According to r2SCANh, trigonal Cd2RbCsAs2 (space group P-3m1) (in the CsKCd2As2 lattice) has a calculated energy gap of 0.70 eV.